DFT results

Task: estimate the r²SCAN result for Ga₂Mn₂Si (P-3m1).
Answer: formation energy per atom -0.15 eV per atom

Q: What does r2SCAN+SOC give for AuAl (Pnma)?
A: The density of states N(E) averaged over approximately E_F ± 0.4 eV is 0.228 states/eV per atom.

Task: estimate the HSE06+D3 result for a sheet of HfSSe (Cm) (1 layer).
Answer: cleavage energy E_cl 0.24 J m⁻²

Task: estimate the MACE-MPA-0+D3(BJ) (machine-learned potential) result for NbTeSeI₂ (C2/m).
Answer: softest optical mode frequency at q = 0 (negative if unstable) 47.54 cm-1

Task: estimate the DFT-LDA result for a (100)-oriented Ga₂CaSiN₄ surface (I-42m) (4.9 Å film).
Answer: ionization energy 5.08 eV

Q: What does PET-OMat-S (machine-learned potential) give for CdPb₄S₅ (I4/m)?
A: The stiffness matrix element C44 is 15.80 GPa, the VRH Poisson's ratio is 0.311, the longitudinal wave speed c_L in a polycrystal is 3.461 km s⁻¹, the v_t (polycrystal) is 1.813 km s⁻¹ and the Debye temperature from elastic wave velocities is 203.9 K.

Q: What does r²SCAN give for P substituting for As (next to 2 B) in InGaBAs3 (Imm2) (1 in 15)?
A: The lattice parameter a is 3.839 angstrom, the b-axis length is 3.831 angstrom, the unit cell dimension c is 17.15 angstrom, the ⟨d⟩ from the doped site to its 2 NNs is 2.100 angstrom and the relative variation of the volume per atom is -0.821 %.

Q: What does r2SCAN+D3(BJ) give for neutral tellurium on the sulfur site (Te_S) (site 1 of 4) in SnHfS₂Te₂ (P3m1) (36-atom cell, from the pure elements) (remark: doubtful: it includes the strain energy of another functional's geometry)?
A: The E_f is 1.06 eV.

Q: What does r2SCAN+D3(BJ) give for silicon-site gallium (Ga_Si) in SrSi2-type BaSi₂ (1 in 16) (remark: doubtful)?
A: The substitutional energy is -0.18 eV.

Q: What does GGA-PBEsol give for a (0001)-oriented Mo₃CsS₃ surface (P6₃/m) (8.8 Å film)?
A: The surface energy is 0.99 J m⁻².

Q: What does OFR2 give for a neutral molybdenum vacancy defect (Va_Mo) in MnMoV₂ (P4/mmm) (32-atom cell)?
A: The density of states N(E) averaged over approximately E_F ± 0.4 eV is 0.736 states/eV per atom.

Q: What does GGA-PBEsol give for a (11-20)-oriented ZnCuPdCa surface (R3m) (4.3 Å film)?
A: The density of states N(E) averaged over approximately E_F ± 0.2 eV is 0.404 states/eV per atom.